r2SCAN gives Co1 Sc1 Si1(010) (space group No. 62) (4.0 Å thick film) an electronic density of states near the Fermi level (within about 0.2 eV) of 0.881 states/eV per atom.